Relaxed structures from a DFT study of N substituting for O at the (011) twin boundary in monoclinic HfO2

They can include metastable forms and reference structures, such as a clean host or a free molecule. Learned potentials proposed many of the starting structures, and made any amorphous part.

A periodic cell (Hf108NO215, charge -1), relaxed in r2SCAN:
324
Lattice="9.3556 -7.3571 0 5.9847 7.3571 0 -0.0218 0.1695 32.8333" pbc="T T T"
O 9.641 -6.741 0.23
O 5.399 0.615 0.232
O 10.513 0.616 0.231
O 5.947 -1.962 1.117
O 11.061 -1.961 1.117
O 6.819 5.396 1.117
O 3.028 0.945 1.431
O 8.141 0.944 1.431
O 13.255 0.945 1.431
Hf 9.016 -5.007 1.474
O 8.326 -2.899 1.456
Hf 4.775 2.35 1.473
Hf 9.887 2.35 1.474
O 4.083 4.458 1.456
O 9.197 4.458 1.456
Hf 4.325 -0.871 1.661
Hf 9.438 -0.871 1.661
Hf 14.551 -0.871 1.661
O 10.746 -4.427 2.32
O 6.504 2.93 2.32
O 11.617 2.93 2.319
O 9.552 -6.734 2.694
O 5.309 0.623 2.695
O 10.422 0.623 2.695
Hf 6.78 -2.79 2.97
Hf 11.894 -2.79 2.971
Hf 7.652 4.567 2.971
O 2.706 -0.864 3.205
O 7.819 -0.864 3.205
O 12.932 -0.864 3.205
O 7.916 -4.649 3.369
Hf 2.064 1.17 3.358
Hf 7.177 1.169 3.358
Hf 12.29 1.169 3.358
O 3.674 2.708 3.369
O 8.787 2.708 3.369
O 5.004 -1.904 3.475
O 10.118 -1.904 3.475
O 5.876 5.453 3.475
O 10.346 -5.425 4.918
O 6.103 1.932 4.918
O 11.217 1.932 4.918
O 7.415 -2.732 4.997
O 12.528 -2.732 4.997
O 8.286 4.625 4.997
Hf 3.902 -1.238 5.068
Hf 9.016 -1.238 5.068
Hf 14.129 -1.238 5.069
O 3.236 0.799 5.156
O 8.35 0.799 5.156
O 13.463 0.799 5.156
Hf 8.557 -4.598 5.428
Hf 4.314 2.759 5.429
Hf 9.428 2.759 5.428
O 4.588 -3.004 6.037
O 9.701 -3.004 6.037
O 5.644 -0.648 5.972
O 10.757 -0.648 5.973
O 5.459 4.353 6.037
O 6.515 6.71 5.973
Hf 1.668 0.925 6.672
Hf 6.781 0.925 6.673
Hf 11.895 0.925 6.672
O 6.99 -4.492 6.917
Hf 6.354 -2.447 6.938
Hf 11.467 -2.447 6.939
O 2.748 2.866 6.917
O 7.861 2.865 6.917
Hf 7.224 4.91 6.939
O 2.807 -0.965 7.04
O 7.921 -0.965 7.04
O 13.034 -0.965 7.04
O 9.262 -5.545 7.225
O 5.019 1.811 7.226
O 10.133 1.812 7.225
O 5.215 -1.805 8.504
O 10.328 -1.806 8.506
O 6.086 5.551 8.506
O 2.316 0.965 8.689
O 7.428 0.964 8.69
O 12.542 0.964 8.689
Hf 8.124 -4.906 8.81
O 7.485 -2.862 8.817
O 12.599 -2.861 8.818
Hf 3.882 2.451 8.811
Hf 8.994 2.45 8.81
O 8.355 4.495 8.817
Hf 3.454 -0.919 9.072
Hf 8.567 -0.919 9.073
Hf 13.681 -0.92 9.073
O 9.889 -4.349 9.698
O 5.648 3.008 9.697
O 10.761 3.007 9.696
O 8.836 -6.706 9.757
O 4.591 0.652 9.76
O 9.706 0.651 9.757
Hf 5.92 -2.755 10.317
Hf 11.035 -2.754 10.32
Hf 6.793 4.603 10.32
O 1.885 -0.794 10.579
O 6.998 -0.795 10.579
O 12.112 -0.795 10.579
O 7.062 -4.63 10.733
Hf 1.219 1.242 10.681
Hf 6.33 1.241 10.686
Hf 11.445 1.241 10.68
O 2.819 2.731 10.735
O 7.933 2.729 10.735
O 4.129 -1.929 10.808
O 9.246 -1.924 10.813
O 5.003 5.432 10.814
O 9.467 -5.456 12.255
O 5.228 1.913 12.256
O 10.34 1.904 12.255
O 6.563 -2.713 12.357
O 11.675 -2.706 12.364
Hf 3.062 -1.163 12.389
Hf 8.167 -1.168 12.388
Hf 13.283 -1.168 12.39
O 7.433 4.651 12.361
O 2.413 0.868 12.533
O 7.527 0.866 12.536
O 12.639 0.866 12.534
Hf 7.697 -4.561 12.772
Hf 3.455 2.8 12.776
Hf 8.567 2.801 12.774
O 4.937 -0.62 13.02
O 10.036 -0.623 13.045
O 5.796 6.735 13.043
O 8.851 -2.933 13.401
O 4.607 4.432 13.409
O 9.724 4.431 13.396
Hf 0.797 0.869 14.085
Hf 5.908 0.87 14.092
Hf 11.02 0.874 14.084
O 6.153 -4.446 14.284
O 11.253 -4.449 14.279
Hf 5.453 -2.34 14.281
Hf 10.558 -2.34 14.292
O 7.211 -0.964 14.304
O 2.098 -0.949 14.31
O 12.319 -0.945 14.311
O 7.017 2.913 14.274
Hf 6.328 5.017 14.287
O 8.529 -5.388 14.616
O 4.278 1.969 14.61
O 9.406 1.98 14.61
O 4.836 -0.6 15.465
O 9.944 -0.589 15.503
O 5.712 6.77 15.501
Hf 7.403 -4.606 16.054
O 6.624 -2.681 16.082
O 11.734 -2.687 16.077
Hf 13.195 -1.041 16.141
O 1.947 0.945 16.144
O 7.096 0.94 16.101
O 12.178 0.954 16.147
Hf 3.135 2.736 16.055
Hf 8.252 2.719 16.055
O 7.497 4.66 16.078
O 4.026 -2.906 16.237
Hf 2.98 -1.058 16.154
Hf 8.068 -1.026 16.15
O 4.889 4.466 16.243
O 9.128 -2.903 16.251
O 8.53 -5.414 17.531
O 9.418 1.945 17.525
O 4.308 1.956 17.489
Hf 5.37 -2.55 17.808
Hf 10.494 -2.558 17.821
Hf 6.238 4.805 17.81
O 6.139 -4.517 17.939
O 11.244 -4.527 17.934
O 1.761 -1.034 17.891
O 6.876 -1.023 17.916
O 12.008 -1.027 17.888
O 7.016 2.838 17.943
Hf 0.804 0.872 18.042
Hf 11.036 0.871 18.045
O 4.334 -0.742 18.15
Hf 5.88 0.877 18.137
O 9.514 -0.721 18.241
O 14.613 -0.718 18.233
O 8.896 -3.099 19.025
O 4.649 4.268 19.023
O 9.776 4.266 19.029
Hf 7.682 -4.665 19.398
Hf 3.504 2.633 19.404
Hf 8.555 2.689 19.405
O 2.291 0.787 19.599
O 7.548 0.794 19.622
O 12.565 0.795 19.608
Hf 8.076 -1.251 19.712
Hf 13.183 -1.26 19.708
Hf 2.966 -1.245 19.702
O 6.514 -2.707 19.819
O 11.609 -2.664 19.821
O 7.395 4.667 19.819
O 9.299 -5.835 19.914
N 5.047 1.42 19.923
O 10.214 1.549 19.904
O 4.252 -1.611 21.243
O 9.372 -1.602 21.244
O 5.13 5.751 21.239
O 7.019 -4.665 21.419
O 2.764 2.695 21.421
O 7.891 2.707 21.422
Hf 1.198 1.241 21.49
Hf 6.293 1.231 21.467
Hf 11.431 1.238 21.496
O 1.879 -0.773 21.611
O 6.987 -0.793 21.614
O 12.107 -0.776 21.615
Hf 5.877 -2.736 21.823
Hf 10.994 -2.737 21.817
Hf 6.753 4.616 21.824
O 9.743 -4.283 22.224
O 10.626 3.067 22.232
O 5.517 3.075 22.258
O 8.915 -6.658 22.624
O 9.793 0.696 22.617
O 4.693 0.684 22.69
Hf 3.447 -0.847 23.062
Hf 8.556 -0.845 23.061
Hf 13.674 -0.85 23.06
O 7.448 -2.812 23.293
O 12.564 -2.808 23.291
O 8.318 4.547 23.297
Hf 8.117 -4.835 23.365
Hf 3.88 2.515 23.366
Hf 8.985 2.519 23.364
O 2.305 1.063 23.483
O 7.461 1.052 23.519
O 12.542 1.064 23.486
O 5.077 -1.967 23.655
O 10.196 -1.952 23.652
O 5.959 5.414 23.652
O 9.362 -5.231 24.928
O 5.124 2.137 24.94
O 10.235 2.127 24.929
O 2.781 -0.888 25.1
O 7.895 -0.906 25.105
O 13.008 -0.89 25.097
Hf 6.33 -2.35 25.195
Hf 11.445 -2.347 25.191
Hf 7.204 5.012 25.196
O 6.996 -4.375 25.295
O 2.754 2.983 25.293
O 7.868 2.989 25.3
Hf 1.65 1.027 25.502
Hf 6.762 1.025 25.504
Hf 11.874 1.026 25.503
O 5.532 -0.524 25.948
O 10.645 -0.524 25.948
O 6.404 6.837 25.951
O 9.815 -2.898 26.349
O 4.701 -2.896 26.356
O 5.573 4.465 26.352
Hf 8.572 -4.445 26.744
Hf 4.332 2.915 26.745
Hf 9.443 2.913 26.743
O 3.214 0.955 26.97
O 8.327 0.952 26.968
O 13.441 0.954 26.969
Hf 3.891 -1.06 27.065
Hf 9.002 -1.064 27.062
Hf 14.118 -1.061 27.064
O 7.433 -2.523 27.165
O 12.546 -2.518 27.161
O 8.305 4.842 27.163
O 10.185 -5.583 27.337
O 5.941 1.773 27.344
O 11.056 1.771 27.337
O 10.241 -1.351 28.66
O 5.129 -1.347 28.662
O 5.999 6.008 28.662
O 7.931 -4.487 28.758
O 3.687 2.874 28.759
O 8.801 2.873 28.756
Hf 2.131 1.43 28.854
Hf 7.244 1.429 28.855
Hf 12.357 1.429 28.854
O 2.756 -0.621 28.967
O 7.869 -0.623 28.965
O 12.982 -0.623 28.965
Hf 6.76 -2.515 29.168
Hf 11.874 -2.515 29.167
Hf 7.632 4.843 29.168
O 5.544 -4.084 29.532
O 10.657 -4.083 29.533
O 6.417 3.275 29.536
O 0.684 0.891 30.31
O 5.799 0.892 30.314
O 10.91 0.891 30.31
Hf 4.284 -0.692 30.52
Hf 9.397 -0.693 30.517
Hf 14.51 -0.693 30.519
O 8.307 -2.67 30.625
O 4.065 4.688 30.626
O 9.179 4.687 30.625
O 3.305 1.209 30.681
O 8.419 1.208 30.68
O 13.531 1.207 30.681
Hf 9.081 -4.638 30.756
Hf 4.84 2.721 30.757
Hf 9.953 2.72 30.756
O 5.911 -1.761 31.041
O 11.025 -1.761 31.04
O 6.783 5.598 31.041
O 10.469 -4.27 32.288
O 6.227 3.088 32.29
O 11.341 3.087 32.288
O 3.148 -0.776 32.418
O 8.261 -0.776 32.417
O 13.374 -0.776 32.418
Hf 2.138 1.224 32.441
Hf 7.251 1.224 32.44
Hf 12.365 1.224 32.441
O 7.853 -4.492 32.504
Hf 7.053 -2.571 32.512
Hf 12.166 -2.571 32.512
O 3.611 2.865 32.504
O 8.724 2.865 32.504
Hf 7.924 4.786 32.512

A periodic cell (Hf108NO215, charge -1), relaxed in r2SCAN:
324
Lattice="9.3556 -7.3571 0 5.9847 7.3571 0 -0.0218 0.1695 32.8333" pbc="T T T"
O 9.632 -6.738 0.219
O 5.39 0.619 0.22
O 10.504 0.619 0.219
O 5.935 -1.962 1.106
O 11.048 -1.962 1.106
O 6.806 5.395 1.106
O 8.312 -2.9 1.448
O 3.016 0.942 1.424
O 8.13 0.942 1.423
O 13.243 0.942 1.423
O 4.07 4.457 1.448
O 9.184 4.457 1.448
Hf 9.003 -5.008 1.47
Hf 4.761 2.349 1.47
Hf 9.874 2.348 1.47
Hf 4.312 -0.874 1.653
Hf 9.425 -0.874 1.652
Hf 14.539 -0.873 1.653
O 10.734 -4.429 2.309
O 6.492 2.929 2.309
O 11.605 2.929 2.309
O 9.539 -6.736 2.685
O 5.297 0.621 2.685
O 10.41 0.621 2.684
Hf 6.766 -2.79 2.963
Hf 11.88 -2.79 2.963
Hf 7.638 4.567 2.963
O 2.691 -0.865 3.196
O 7.805 -0.865 3.195
O 12.918 -0.865 3.195
O 7.903 -4.651 3.359
Hf 2.05 1.169 3.351
Hf 7.163 1.168 3.35
Hf 12.277 1.168 3.35
O 3.66 2.707 3.359
O 8.774 2.706 3.359
O 4.99 -1.905 3.465
O 10.103 -1.905 3.465
O 5.861 5.452 3.465
O 10.33 -5.425 4.907
O 6.087 1.932 4.907
O 11.201 1.932 4.907
O 7.399 -2.733 4.986
O 12.512 -2.733 4.987
O 8.27 4.624 4.986
Hf 3.886 -1.238 5.06
Hf 9 -1.238 5.06
Hf 14.114 -1.238 5.06
O 3.221 0.799 5.147
O 8.334 0.799 5.146
O 13.448 0.799 5.146
Hf 8.542 -4.598 5.421
Hf 4.299 2.76 5.421
Hf 9.412 2.759 5.421
O 4.572 -3.005 6.025
O 9.686 -3.004 6.026
O 5.627 -0.647 5.961
O 10.741 -0.648 5.962
O 5.443 4.353 6.026
O 6.499 6.71 5.962
Hf 1.652 0.925 6.665
Hf 6.763 0.925 6.662
Hf 11.878 0.925 6.663
O 6.973 -4.493 6.906
Hf 6.337 -2.448 6.93
Hf 11.451 -2.447 6.931
O 2.731 2.867 6.907
O 7.844 2.865 6.907
Hf 7.207 4.91 6.932
O 2.79 -0.967 7.028
O 7.904 -0.966 7.027
O 13.017 -0.965 7.029
O 9.245 -5.544 7.215
O 5.003 1.815 7.215
O 10.116 1.812 7.214
O 5.194 -1.807 8.492
O 10.308 -1.809 8.493
O 6.066 5.551 8.493
O 2.297 0.964 8.677
O 7.409 0.964 8.676
O 12.523 0.964 8.678
Hf 8.106 -4.907 8.802
O 7.466 -2.862 8.805
O 12.581 -2.861 8.81
Hf 3.861 2.45 8.802
Hf 8.975 2.451 8.801
O 8.338 4.496 8.808
Hf 3.435 -0.917 9.063
Hf 8.548 -0.92 9.061
Hf 13.665 -0.916 9.064
O 8.815 -6.704 9.747
O 9.868 -4.349 9.692
O 9.687 0.649 9.743
O 4.575 0.652 9.742
O 5.623 3.012 9.692
O 10.74 3.008 9.685
Hf 5.9 -2.754 10.307
Hf 11.014 -2.755 10.307
Hf 6.78 4.601 10.314
O 1.862 -0.791 10.566
O 6.975 -0.797 10.562
O 12.091 -0.797 10.566
O 7.041 -4.626 10.72
Hf 1.194 1.244 10.69
Hf 6.311 1.242 10.669
Hf 11.424 1.243 10.67
O 2.797 2.728 10.726
O 7.912 2.726 10.72
O 4.113 -1.922 10.799
O 9.223 -1.926 10.801
O 4.999 5.45 10.81
O 5.199 1.895 12.24
O 10.308 1.905 12.241
O 9.441 -5.462 12.254
O 6.541 -2.709 12.349
O 11.644 -2.708 12.35
O 7.416 4.65 12.342
Hf 3.026 -1.172 12.374
Hf 8.143 -1.169 12.372
Hf 13.265 -1.175 12.374
O 2.386 0.86 12.533
O 7.501 0.862 12.512
O 12.615 0.87 12.512
Hf 7.679 -4.566 12.763
Hf 3.427 2.789 12.769
Hf 8.526 2.808 12.77
O 4.897 -0.631 13.042
O 10.003 -0.621 13.03
O 5.743 6.739 13.114
O 8.82 -2.927 13.406
O 4.57 4.425 13.396
O 9.702 4.42 13.395
Hf 5.886 0.876 14.067
Hf 10.988 0.882 14.053
Hf 0.773 0.852 14.155
O 6.126 -4.451 14.27
O 11.247 -4.442 14.286
Hf 5.426 -2.346 14.274
Hf 10.546 -2.35 14.266
O 2.086 -0.968 14.28
O 7.184 -0.941 14.292
O 12.28 -0.931 14.267
O 6.989 2.878 14.274
Hf 6.259 5.043 14.353
O 8.503 -5.379 14.612
O 4.263 1.958 14.594
O 9.377 1.968 14.603
O 4.832 -0.594 15.512
O 9.929 -0.602 15.495
N 5.763 6.724 15.727
Hf 7.373 -4.614 16.05
Hf 3.181 2.779 16.047
O 6.61 -2.689 16.056
O 11.698 -2.673 16.058
Hf 2.939 -1.051 16.091
Hf 8.059 -1.057 16.107
Hf 13.151 -0.991 16.072
O 2.002 0.96 16.13
O 12.133 0.965 16.133
Hf 8.238 2.709 16.053
O 7.518 4.62 16.051
O 4.027 -2.892 16.244
O 7.046 0.942 16.153
O 4.827 4.375 16.209
O 9.105 -2.903 16.265
O 8.504 -5.433 17.528
O 4.289 1.924 17.53
O 9.4 1.939 17.534
Hf 6.196 4.888 17.708
Hf 5.368 -2.53 17.797
Hf 10.503 -2.533 17.801
O 6.135 -4.501 17.943
O 11.254 -4.502 17.913
O 1.852 -1.054 17.866
O 6.932 -1.03 17.881
O 12.071 -1.011 17.894
O 6.993 2.879 17.933
Hf 0.788 0.831 17.97
Hf 5.923 0.878 18.051
Hf 11.039 0.881 18.065
O 4.467 -0.706 18.323
O 9.57 -0.701 18.295
O 5.417 6.657 18.534
O 8.894 -3.075 18.999
O 4.625 4.278 18.957
O 9.779 4.268 19.015
Hf 7.7 -4.65 19.39
Hf 3.436 2.698 19.37
Hf 8.538 2.725 19.379
O 2.329 0.794 19.584
O 7.45 0.808 19.604
O 12.564 0.81 19.625
Hf 13.2 -1.254 19.726
Hf 2.956 -1.247 19.698
Hf 8.084 -1.244 19.7
O 6.528 -2.69 19.822
O 11.616 -2.708 19.813
O 7.404 4.653 19.829
O 9.352 -5.746 19.892
O 5.084 1.566 19.916
O 10.19 1.558 19.917
O 4.25 -1.611 21.244
O 9.368 -1.614 21.241
O 5.098 5.689 21.276
O 7.02 -4.655 21.416
O 2.782 2.692 21.408
O 7.893 2.69 21.417
Hf 1.199 1.244 21.461
Hf 6.316 1.242 21.49
Hf 11.43 1.245 21.489
O 1.868 -0.773 21.6
O 6.991 -0.773 21.603
O 12.097 -0.778 21.611
Hf 5.878 -2.729 21.815
Hf 10.995 -2.738 21.816
Hf 6.757 4.618 21.814
O 9.763 -4.287 22.245
O 10.63 3.073 22.241
O 5.525 3.065 22.254
O 8.901 -6.661 22.581
O 4.671 0.696 22.613
O 9.786 0.697 22.615
Hf 13.674 -0.853 23.062
Hf 3.44 -0.847 23.052
Hf 8.559 -0.849 23.055
O 7.45 -2.808 23.286
O 12.561 -2.813 23.292
O 8.326 4.548 23.288
Hf 8.116 -4.837 23.352
Hf 3.871 2.517 23.356
Hf 8.987 2.52 23.357
O 2.312 1.058 23.477
O 7.427 1.059 23.481
O 12.54 1.061 23.481
O 5.087 -1.939 23.647
O 10.199 -1.945 23.647
O 5.967 5.424 23.655
O 9.351 -5.25 24.919
O 5.11 2.115 24.924
O 10.227 2.118 24.923
O 2.78 -0.89 25.093
O 7.892 -0.891 25.092
O 13.005 -0.893 25.095
Hf 6.329 -2.347 25.189
Hf 11.442 -2.35 25.19
Hf 7.204 5.01 25.193
O 6.991 -4.375 25.284
O 2.747 2.979 25.287
O 7.863 2.981 25.285
Hf 1.647 1.022 25.494
Hf 6.758 1.024 25.497
Hf 11.872 1.024 25.496
O 10.645 -0.525 25.947
O 5.533 -0.525 25.951
O 6.406 6.832 25.956
O 4.694 -2.899 26.337
O 9.805 -2.9 26.334
O 5.565 4.458 26.338
Hf 8.567 -4.45 26.735
Hf 4.325 2.909 26.737
Hf 9.439 2.91 26.737
O 3.211 0.951 26.963
O 8.324 0.952 26.962
O 13.437 0.951 26.962
Hf 3.886 -1.063 27.058
Hf 8.999 -1.064 27.057
Hf 14.113 -1.065 27.059
O 7.428 -2.521 27.154
O 12.541 -2.522 27.154
O 8.301 4.836 27.156
O 10.184 -5.581 27.326
O 5.94 1.774 27.329
O 11.053 1.773 27.328
O 7.925 -4.487 28.747
O 5.12 -1.354 28.654
O 10.233 -1.355 28.652
O 3.682 2.87 28.749
O 8.796 2.869 28.749
O 5.991 6.002 28.655
Hf 2.125 1.428 28.847
Hf 7.238 1.428 28.848
Hf 12.352 1.428 28.847
O 2.749 -0.625 28.958
O 7.863 -0.625 28.957
O 12.976 -0.625 28.957
Hf 6.754 -2.518 29.16
Hf 11.867 -2.518 29.16
Hf 7.625 4.84 29.162
O 5.538 -4.085 29.523
O 10.651 -4.085 29.523
O 6.41 3.272 29.524
O 0.674 0.889 30.296
O 5.788 0.889 30.298
O 10.901 0.889 30.297
Hf 4.275 -0.694 30.513
Hf 9.388 -0.695 30.512
Hf 14.502 -0.694 30.513
O 8.299 -2.673 30.617
O 4.057 4.684 30.618
O 9.171 4.684 30.618
Hf 9.076 -4.639 30.749
O 3.296 1.207 30.673
O 8.41 1.206 30.673
O 13.523 1.207 30.672
Hf 4.833 2.718 30.749
Hf 9.947 2.718 30.749
O 5.905 -1.76 31.031
O 11.018 -1.76 31.031
O 6.776 5.597 31.032
O 10.469 -4.268 32.272
O 6.226 3.089 32.273
O 11.34 3.089 32.272
O 3.14 -0.778 32.409
O 8.253 -0.778 32.408
O 13.366 -0.778 32.409
Hf 2.13 1.223 32.434
Hf 7.243 1.223 32.433
Hf 12.357 1.223 32.434
O 7.849 -4.494 32.497
Hf 7.042 -2.575 32.504
Hf 12.155 -2.575 32.504
O 3.607 2.863 32.497
O 8.72 2.863 32.497
Hf 7.914 4.782 32.505
